The band of the rock of CH3 bonded to N (mixed with the antisymmetric N-C stretch of CH3 bonded to N; the 2nd highest in wavenumber of 3 such; 8 modes per cell) at the reacting site before the step O-Mo(NMe2)3* → O-MoH(NMe2)2* + MeN=CH2 (earlier: Mo(NMe2)4 binds at O-H and loses NMe2 as HNMe2) on α-cristobalite SiO2(101) with a single-silanol density of 4.9 nm⁻² (lateral cell size 1.6 nm²) was studied in PBEsol (remark: not checked against measurements; rough, from few k-points), where its infrared intensity (per cell, summed over both in-plane directions) equals 41 km/mol.